Simulation summary

DFT-r2SCAN run on Si: the Si(001) surface with 1 Br, 1 Cl, 1 Si and 1 H added, structure 6e0ccf finished: energy from the start = -0.88 eV